dissociative attachment process e + SnH2Cl → Cl + SnH2⁻ in the gas phase
functional: CCSD(T)//ωB97X-D3(BJ)
remark: not checked against measurements
reaction threshold energy from thermochemistry at 0 K: 1.60 eV

gas-phase electron-impact dissociative ionization SiS2 + e⁻ → S⁺ + SiS + 2e⁻
functional: B2GP-PLYP-D3(BJ)//ωB97X-D3(BJ)
remark: not checked against measurements
reaction threshold energy from thermochemistry at 0 K: 13.67 eV